{"compound": "TiPtSe2Te2", "space_group": "#6", "system": "neutral Se vacancy (next to 1 Pt and 2 Ti), supercell size: 24 atoms", "method": "rev-vdW-DF2", "N(E) within ~0.4 eV of EF [states/eV per atom]": 0.361}
{"compound": "RuCuAl4", "space_group": "#123", "system": "neutral interstitial C, supercell size: 24 atoms", "method": "DFT-PBEsol", "N(E) within ~0.4 eV of EF [states/eV per atom]": 0.337}
{"compound": "rock-salt LuSe", "space_group": "Fm-3m", "method": "DFT-PBE", "N(E) within ~0.4 eV of EF [states/eV per atom]": 0.458}
{"compound": "ZrGeSi", "space_group": "F222", "system": "(110) surface, 8.9 Å film", "method": "DFT (r2SCAN)", "N(E) within ~0.4 eV of EF [states/eV per atom]": 0.517}
{"compound": "Ti2CN", "space_group": "#166", "system": "neutral Ti vacancy, +1.5% equibiaxial strain in (0001) ∥ cubic {111}, supercell size: 28 atoms", "method": "DFT (LDA)", "N(E) within ~0.4 eV of EF [states/eV per atom]": 0.220}
{"compound": "In5Sn", "space_group": "#155", "system": "+2% biaxial strain in the (0001) plane", "method": "optB88-vdW", "N(E) within ~0.4 eV of EF [states/eV per atom]": 0.470}
{"compound": "Ti2AlN MAX phase", "method": "MS2", "N(E) within ~0.4 eV of EF [states/eV per atom]": 0.411}
{"compound": "Ag4AuBi", "space_group": "#5", "method": "DFT-PBE", "N(E) within ~0.4 eV of EF [states/eV per atom]": 0.316, "energy of mixing ΔE_mix (reference states: Au5Bi and Ag5Bi, both in space group R32) [meV/atom]": -22.42}
{"compound": "6R-CaSi2", "system": "Ga replacing Si (site 1 of 2), 1 out of 16", "method": "DFT-PBEsol", "N(E) within ~0.4 eV of EF [states/eV per atom]": 0.181}
{"compound": "Ir4Pt2CoNiSi8", "space_group": "Cm", "method": "DFT-PBEsol", "N(E) within ~0.4 eV of EF [states/eV per atom]": 0.222, "energy of mixing ΔE_mix (reference states: Ir2PtNiSi4 and Ir2PtCoSi4, both in space group Pm) [meV/atom]": -8.279}
{"compound": "HfSSe", "space_group": "#187", "system": "neutral Hf vacancy (next to 6 Se), supercell size: 24 atoms", "method": "rev-vdW-DF2", "N(E) within ~0.4 eV of EF [states/eV per atom]": 0.304}
{"compound": "Sr2Cu6P5", "space_group": "I4/mmm", "system": "As substituting for P (site 3 of 3), 20% As", "method": "DFT-PBE", "N(E) within ~0.4 eV of EF [states/eV per atom]": 0.280}
{"compound": "TaNbCN", "space_group": "P3m1", "system": "O substituting for N, 25% O", "method": "DFT (LDA)", "N(E) within ~0.4 eV of EF [states/eV per atom]": 0.446}
{"compound": "Hf3Ti2NbN6", "space_group": "#6", "system": "neutral Hf vacancy (site 3 of 3), supercell size: 24 atoms", "method": "DFT-PBE", "N(E) within ~0.4 eV of EF [states/eV per atom]": 0.298}
{"compound": "Sr2RuNbO6", "space_group": "#87", "system": "neutral O vacancy (6-fold site), supercell size: 30 atoms", "method": "MS2", "N(E) within ~0.4 eV of EF [states/eV per atom]": 0.259, "electron spin polarization in an energy window around EF [%]": -72.10, "M_tot per cell [Bohr magnetons]": 2.998, "maximum site-projected spin moment [Bohr magnetons]": 1.006}
{"compound": "NbMoN2", "space_group": "#25", "system": "Sb replacing Mo, doped with 12.5% antimony", "method": "DFT-PBE", "N(E) within ~0.4 eV of EF [states/eV per atom]": 0.356}
{"compound": "HfZr2N3", "space_group": "P-3m1", "system": "Cl substituting for N (next to 3 Hf and 3 Zr), 1 in 12", "method": "DFT (r2SCAN)", "N(E) within ~0.4 eV of EF [states/eV per atom]": 0.320}
{"compound": "CuAl7", "space_group": "P2/m", "method": "PBE+D3(BJ)", "N(E) within ~0.4 eV of EF [states/eV per atom]": 0.387}
{"compound": "fcc Ag", "system": "substitutional Mn atom, 1 out of 27", "method": "DFT-PBE", "remark": "doubtful: the k-mesh, or the interpolation on it, may be too coarse", "N(E) within ~0.4 eV of EF [states/eV per atom]": 0.290, "electron spin polarization in an energy window around EF [%]": -6.04}
{"compound": "ZrTiAl2Sb2", "space_group": "#22", "system": "As replacing Sb, doped with 12.5% arsenic", "method": "LAK", "N(E) within ~0.4 eV of EF [states/eV per atom]": 0.403}
{"compound": "YIn3N4", "space_group": "Pm-3m", "system": "neutral N vacancy (next to 4 In and 2 Y), 32-atom cell", "method": "DFT (r2SCAN)", "N(E) within ~0.4 eV of EF [states/eV per atom]": 0.146}
{"compound": "TaTi3Si4", "space_group": "#47", "system": "Sn replacing Si (site 2 of 2), doped with 25% tin", "method": "AM05", "N(E) within ~0.4 eV of EF [states/eV per atom]": 0.633}
{"compound": "Mo3ReS8", "space_group": "#44", "system": "Sb replacing S (site 2 of 4), doped with 6.25% antimony", "method": "r²SCAN+rVV10", "remark": "doubtful", "N(E) within ~0.4 eV of EF [states/eV per atom]": 0.142}
{"compound": "Pt5Au3", "space_group": "#139", "method": "DFT-PBE", "N(E) within ~0.4 eV of EF [states/eV per atom]": 0.931}